We ran HSE06 on Ni on Mo's site in free-standing monolayer 2H-MoTe2 (remark: the spin is unsure; such sites, shapes and spins missed their lab check) and found that its M_tot (spin only, q = +1) is 3 μB.